SevenNet-l3i5 (machine-learned potential) run on Fe2 Ge2 Y1 in I4/mmm, aluminum replacing iron (Al_Fe), site fraction 1/10 finished: substitution energy = 0.06 eV
PBEsol run on Bi2 Cs1 F7, (100) thin film, about 7 Å thick, orientation given in the ordered crystal's axes, with bromine in place of the outermost fluorine finished: ionization energy = 7.16 eV
r2SCAN+rVV10 run on Ag2 Cd1 S3 Se1 Si1 (010) in Cm, thickness t = 11.7 Å finished: electron affinity = 4.39 eV
BEEF-vdW run on Au2Zn2In in I4/mmm, (101) surface, 10.7 Å film finished: density of states within about 0.2 eV of the Fermi level = 0.301 states/eV per atom
LDA run on La4YSe5 in I4/mmm, (110) surface, 6.0 Å film finished: work function = 3.08 eV
MACE-MPA-0 (machine-learned potential) run on zinc-blende InAs in F4̄3m, carbon replacing arsenic (C_As), site fraction 1/16 finished: substitution energy = 2.69 eV
PBEsol run on Bi1 Cu1 O3, (100) thin film, about 10 Å thick, orientation given in the ordered crystal's axes, with arsenic in place of the outermost bismuth (remark: doubtful: the gap is so narrow that the bands may be crossed or inverted) finished: calculated band gap = 0.05 eV
r2SCAN run on Al2 As2 In1 N1 in P3m1 finished: lattice constant a = 3.858 Å, lattice constant c = 9.369 Å, density = 4.574 g/cm³, mean distance to the nearest neighbour = 2.210 Å, shortest distance between two atoms = 1.867 Å
optB88-vdW run on Fe1 Ga2 Ir3 (101) in P4/mmm, thickness t = 5.7 Å finished: density of states within about 0.2 eV of the Fermi level = 0.569 states/eV per atom, spin polarisation near the Fermi level = -18.86 %, largest spin moment on one atom = 3.004 μB
r2SCAN run on B1 Pt1 Rh2 Y1 in P2/m finished: density of states within about 0.4 eV of the Fermi level = 0.125 states/eV per atom
r2SCAN run on V₂CSn MAX phase (112̄0) in P6₃/mmc, thickness t = 6.2 Å finished: density of states within about 0.2 eV of the Fermi level = 0.806 states/eV per atom
mBEEF run on Ag6 Ba2 In1 (101̄1) in P3̄m1, thickness t = 8.2 Å (remark: doubtful: it includes the strain energy of another functional's geometry) finished: surface energy = 0.60 J/m2
PBEsol run on ordered HfAs₀.₅P₀.₅ in P6₃/mmc, neutral vacant arsenic site (Vac_As), 32-atom cell, chemical potentials of the pure elements finished: formation energy = 3.88 eV
r2SCAN run on YNi4Ga2Al in R-3m, (11-20) surface, 10.0 Å film finished: mean distance to the nearest neighbour = 2.422 Å, distance between the film's outermost nuclei = 8.154 Å, shortest distance between two atoms = 2.298 Å
r2SCAN run on In1 N1 Sc2 (101̄0) in P6₃/mmc, thickness t = 5.6 Å finished: work function = 3.85 eV
r2SCAN run on ordered W₀.₅Mo₄.₅Ge₂Si in P1, aluminum replacing silicon (Al_Si) (next to 10 Mo), site fraction 1/4 finished: substitution energy = 0.35 eV
r2SCAN+SOC run on In1 Se4 Sn3 (110) in P4/mmm, thickness t = 14.8 Å (remark: doubtful: the k-mesh, or the interpolation on it, may be too coarse) finished: density of states within about 0.2 eV of the Fermi level = 0.230 states/eV per atom
r2SCAN run on Ge2 La1 Pt1 in Cmcm finished: elastic Debye temperature = 269.9 K
PET-MAD-S 1.6 (machine-learned potential) run on LaPt4Zn2Al in R-3m finished: bulk modulus = 126 GPa
r2SCAN run on Br1 Rh1 Te1, nanosheet finished: calculated widest gap near the Fermi level = 0.753 eV, calculated gap between filled and empty levels = 0.753 eV
r2SCAN run on ordered K₂Mg₀.₅Cd₀.₅Sn in P6̄m2 finished: lattice constant a = 5.257 Å, lattice constant c = 12.09 Å
PBEsol run on Pu1 Si1 in Pnma finished: density of states within about 0.4 eV of the Fermi level = 2.723 states/eV per atom, spin polarisation near the Fermi level = 81.81 %, largest spin moment on one atom = 4.932 μB
LDA run on chalcopyrite CuAlSe₂, nickel replacing copper (Ni_Cu), dopant: Ni, 10% finished: net spin moment of the cell = 1 μB, largest spin moment on one atom = 0.797 μB
r2SCAN run on Cu4 Mn1 S7 Si2 in P1, neutral vacant sulfur site (Vac_S) (site 4 of 4), 28-atom cell, chemical potentials of the pure elements finished: formation energy = 2.84 eV